Simulation summary

crystal & system & functional & remark & isotropic ¹¹⁵In hyperfine coupling [MHz] & principal ¹¹⁵In hyperfine value (smallest in size) [MHz] & principal ¹¹⁵In hyperfine value (middle in size) [MHz] & principal ¹¹⁵In hyperfine value (largest in size) [MHz] \\
\hline
amorphous In-Ga-Zn oxide (In:Ga:Zn = 10:1:1) & In atom (neighbours O at 2.11, 2.15, 2.18, 2.19, 2.20 and 2.30 Å; nearest metal In at 3.16 Å; 5.14 Å from the defect) at an O vacancy holding one H (charge 0; as H on metal; the missing O was bonded to 2 In and 1 Ga; nearest metals In at 2.1 Å, Ga at 2.2 Å, In at 2.4 Å, Zn at 3.8 Å and In at 3.9 Å) & HSE06 on r2SCAN geometries & not checked against measurements; a learned potential made the glass; it may ionize in a larger cell; this method's Ga and In couplings were 30 to 70% too small in two measured radicals; the isotropic part lacks core polarization; this form is never the stable one in HSE06 & 57.6 & 56.2 & 56.8 & 59.7 \\